r2SCAN+rVV10 run on triclinic KSb₂Se₄ (space group P-1, No. 2) finished: Pugh ratio (K/G) = 2.19, longitudinal sound velocity v_L = 2.62 km s⁻¹, transverse elastic wave velocity v_t = 1.39 km s⁻¹, Debye velocity = 1.56 km s⁻¹, Θ_D = 151 K, κ_min = 0.32 W m-1 K-1
r2SCAN+rVV10 run on La2Se3 (space group P21/m) finished: heat of formation = -2.28 eV per atom; vs experiment: La2Se3 (cubic, I-43d): formation enthalpy -933 kJ/mol (298 K)
DFT (r2SCAN) run on Rb3WH7 (space group Fmm2) finished: electron effective mass m_e* along the a direction = 1.5 m0, electron effective mass along b = 1.5 m0, m_e* along c = 6.8 m0
hybrid DFT (HSE06) run on orthorhombic TlEuMo₂O₈ (space group Pbcn, No. 60) finished: calculated energy gap = 2.55 eV
DFT (r2SCAN) run on monoclinic La₂HfO₅ (space group C2/c, No. 15) finished: density-of-states mass of conduction electrons = 0.93 m0, electron effective density of states (Nc) at room temperature = 2.3e+19 cm⁻³, energy of the next conduction band above the lowest one = 0.61 eV, effective mass of holes = 2.7 m0, valence-band density-of-states effective mass = 6.5 m0, valence-band effective DOS at room temperature = 4.2e+20 cm⁻³
DFT (r2SCAN) run on La3AgAu2 (space group P4/mmm) finished: heat of formation = -0.65 eV per atom
DFT (r2SCAN) run on monoclinic Ca₂ZnPtO₆ (space group P2₁/c, No. 14) finished: compression modulus = 149 GPa
DFT (r2SCAN) run on tetragonal LaIrSbO (space group P4/nmm, No. 129) finished: average volume per atom = 20.1 Å^3/atom
r2SCAN+rVV10 shifted to the HSE06 gap run on rhombohedral ZnInAsSe (space group R3m, No. 160) finished: calculated optical absorption onset relative to E_g = 0.07 eV, E_onset (direct absorption, α = 10/μm) = 2.59 eV, direct absorption coefficient at 589 nm = 4.8 per μm, ideal solar cell efficiency η (thickness L = 0.5 μm, direct absorption) = 28.3 %
DFT (r2SCAN) run on tetragonal La₂Ni₃OsSi₄ (space group P-4m2, No. 115) finished: average atomic basin volume of lanthanum from Bader analysis = 19.6 Å3, average atomic basin volume of nickel from Bader analysis = 14.5 Å3, average atomic basin volume of osmium from Bader analysis = 22.7 Å3, average atomic basin volume of silicon from Bader analysis = 14.7 Å3
DFT (r2SCAN) run on La5Ge4 (space group Pnma) finished: Ge 4p PDOS per atom integrated over occupied states = 3.0, E_F-referenced center of mass of the occupied Ge 4p partial DOS = -1.70 eV
r2SCAN+rVV10 run on trigonal NiPtTe₂ (space group P3m1, No. 156) finished: mean Bader effective charge Q_B of Ni = 0.10 e, mean Bader effective charge Q_B of Pt = -0.50 e, mean Bader effective charge Q_B of Te = 0.20 e